DFT results

monoclinic ZrO2, nearest-neighbor Ta_Zr–Ge_Zr pair, charge 0, spin 1/2, about C1 symmetry, nucleus: O with 1 Ta at 2.07 Å and 2 Zr at 2.12 to 2.20 Å, 2.61 Å from the atom with the most spin | r2SCAN on HSE06 geometries (remark: this charge is never the stable one) | ¹⁷O quadrupole coupling constant -1.30 MHz | atomic spin population (Voronoi partitioning) 0.062 electrons
corundum (Al2O3), nearest-neighbor Cu_i–Zn_Al pair, charge +1, spin 1/2, about C1 symmetry, nucleus: O with 3 Al at 1.85 to 2.03 Å, 1 Cu at 1.96 Å and 1 Zn at 2.13 Å, 1.96 Å from the atom with the most spin | PBEsol on HSE06 geometries (remark: the sign means little, as η is near 1) | ¹⁷O quadrupole coupling constant -2.29 MHz
monoclinic HfO2 (space group P21/c), F on O's site next to Y on Hf's site, charge +1, spin 1/2, on the O site with 3 Hf at a mean 2.08 Å, about C1 symmetry, nucleus: O with 3 Hf at 2.06 to 2.17 Å, 2.51 Å from the atom with the most spin | r2SCAN on HSE06 geometries | ¹⁷O quadrupole coupling constant -3.27 MHz | atomic spin population (Voronoi partitioning) 0.204 electrons